crystal, symmetry, case, method, vacuum work function [eV]
In1 La1 Zn2, -, "(001)-oriented film, about 8 Å thick (on the ordered crystal's own axes), with Sn for the outermost In", PBEsol, 3.31
(100) Si2 Ta1 Zr2 surface, P4/mbm, 13.7 Å film, TM, 3.77